Simulation summary

compound, symmetry, case, functional, result
ordered Sc₀.₈₇₅In₀.₁₂₅N, C2/m, under biaxial strain of +0.5% in the (010) plane, PBEsol, theoretical energy gap 0.36 eV
In₃Ga₂AlN₆, Cm, shear strain of +2.4% between the [001] and [010] directions, PBE, strain energy 1.662 meV atom⁻¹; tangential stress 1.626 GPa
Cs2AuInCl6, Pmn21, -, PBE+D3, hole eff. mass (directional harmonic avg.) 3.896 m₀
PdNi₃, Pmmm, -, SevenNet-0 (machine-learned potential), Hill-averaged shear modulus G_H 52.10 GPa; E_VRH 144.0 GPa; ν_VRH 0.382; polycrystalline P-wave velocity 5.291 km/s; aggregate shear-wave velocity V_S 2.314 km/s; elastic Debye temperature θ_D 339.3 K
TaMoTe₄, -, atomically thin sheet, LDA, work function Φ 5.20 eV
ordered GeSe₀.₅Te₀.₅, P3m1, -, PET-OMat-S (machine-learned potential), formation energy -0.15 eV per atom
WTaAl₂, P3m1, -, PET-MAD-S 1.6 (machine-learned potential), average volume per atom 16.3 A^3/atom
CrTi5ZrN7, I4mm, +1.2% shear strain between [001] and [100], r2SCAN, theoretical energy gap 0.00 eV